- slab model of the tetragonal ZrO<sub>2</sub> (001) surface (P42/nmc, free-standing, 8 cation layers), orientation given for a 3.6 × 3.6 × 5.2 Å bulk cell, top and bottom each with 2 × (O exchanged for 2 F) per 26 Å²: one-shot HSE06 on r2SCAN+rVV10 orbitals and geometries (remark: not checked against measurements; the film left that phase as it relaxed, and what it became depends on the search) area-normalized excess energy ΔE/2A (average of both faces, relative to the crystal and free HF and H<sub>2</sub>O at 0 K) -1.202 J/m2, energy measured from bulk monoclinic (P21/c) and reservoirs of free HF and H<sub>2</sub>O at 0 K -145.8 meV per cation, substitution energy per O replaced with 2 F, relative to the clean slab, with HF as reactant and H<sub>2</sub>O as by-product (negative if exothermic) -1.994 eV
- freestanding Hf<sub>0.5</sub>Zr<sub>0.5</sub>O<sub>2</sub> membrane with (001) faces and 6 cation layers, derived from the monoclinic P21/c polymorph, alternating Hf/Zr planes, optimized in-plane lattice constants, areas from the as-cut cell, no adsorbates: LDA on r2SCAN+rVV10 geometries (remark: not checked against measurements; the film left that phase as it relaxed, and what it became depends on the search) surface excess energy per unit area relative to the parent crystal, averaged over both sides 1.369 J/m2, relative energy ΔE referenced to monoclinic P21/c bulk 379.1 meV per cation, unsigned vacuum potential jump ΔV<sub>vac</sub> between opposite faces 0.00 eV
- a free-standing (101) film of 2 cation layers cut from tetragonal (P42/nmc) HfO2, indexed on a 3.6 × 3.6 × 5.2 Å cell, with 4 × (O replaced by 2 F) on each face per 45 Å² cell: PBEsol on r2SCAN+rVV10 geometries (remark: not checked against measurements; the film left that phase as it relaxed, and what it became depends on the search; the phase may yet survive in DFT) area-normalized excess energy ΔE/2A (average of both faces, relative to the crystal and free HF and H<sub>2</sub>O at 0 K) -1.063 J/m2, energy measured from bulk monoclinic (P21/c) and reservoirs of free HF and H<sub>2</sub>O at 0 K -606.8 meV per cation, substitution energy per O replaced with 2 F, relative to the clean slab, with HF as reactant and H<sub>2</sub>O as by-product (negative if exothermic) -1.563 eV, unsigned vacuum potential jump ΔV<sub>vac</sub> between opposite faces 0.00 eV
- unsupported w-AlN(0001) film (P6_3mc, 3 cation layers), bare, faces named by its polarization as cut: r2SCAN+rVV10 (remark: not checked against measurements; the film left that phase as it relaxed, and what it became depends on the search) surface excess energy per unit area relative to the parent crystal, averaged over both sides 2.052 J/m2, total energy with respect to the bulk wurtzite structure (space group P63mc) 711.3 meV per cation, vacuum level step across the film (positive-polarization side minus negative-polarization side) 0.00 eV
- a free-standing (0001) film of 10 cation layers cut from wurtzite (P63mc) GaN, bare: PBEsol on r2SCAN+rVV10 geometries (remark: not checked against measurements; the relaxation didn't fully converge; unsure, as the film's gap is nearly or fully closed in r2SCAN+rVV10; includes the effect of the field from its faces' net charge) surface excess energy per unit area relative to the parent crystal, averaged over both sides 3.141 J/m2, total energy with respect to the bulk wurtzite structure (space group P63mc) 344.3 meV per cation